Computed values

Within DFT (r2SCAN), skutterudite PrFe$_{4}$As$_{12}$ is found to have a shear modulus of 95.1 GPa, an elastic modulus of 227 GPa, a Poisson's coefficient ν of 0.19, a D$_{calc}$ of 7.33 g/cm3, a bulk modulus of 123 GPa and a universal anisotropy index (5G_V/G$_{R}$ + K$_{V}$/K$_{R}$ − 6) of 0.11.